First-principles data

When orthorhombic barium terbium nickel oxide (BaTb2NiO5) (Immm) is calculated with r2SCAN+U, the modulus of rigidity (G) is 75.5 GPa, the tensile modulus is 193 GPa, the Poisson coefficient is 0.28, the ρ is 7.93 g/cm3, the bulk modulus is 145 GPa and the Ranganathan–Ostoja-Starzewski anisotropy index is 0.60.